DFT results

| Crystal | Space group | Case | Theory | Remark | Log10 of the vacancies per host atom needed to trap half of the Cl (100 °C) | Log10 of the vacancies per host atom needed to trap half of the Cl (400 °C) | Log10 of the vacancies per host atom needed to trap half of the Cl (800 °C) |
|---|---|---|---|---|---|---|---|
| tetragonal MoSi₂ (molybdenum disilicide) | I4/mmm | one Cl atom captured by the Si monovacancy | r2SCAN meta-GGA | not checked against measurements | -93.7 | -51.8 | -32.3 |
| tetragonal C1 N1 Ti2 | I4₁/amd | one Cl atom captured by the C monovacancy | r2SCAN+rVV10 on rescaled r2SCAN geometries | not checked against measurements; the lowest interstitial has a host atom off its site, which may take a high barrier to reach; in the undisturbed crystal it would dissolve less, bind to vacancies much more strongly and perhaps move faster; the small cell strains the interstitial, raising its energy; the lone vacancy reconstructs, with one N atom moved from its own site to a site of C | -83.9 | -46.3 | -28.9 |